Computed values

DFT-HSE06 run on Tl3La5 (I4/mcm, No. 140) finished: DOS within ~0.4 eV of EF = 0.744 states/eV per atom
HSEsol run on Hf3Te2 (I4/mmm, No. 139), I incorporated on the Te sublattice (I_Te), site fraction 1/10 finished: DOS within ~0.4 eV of EF = 0.390 states/eV per atom